TlGaSeTe [Fmmm], ε_[100] = +2%, uniaxial by PBE => volume 30.4 Å³ per atom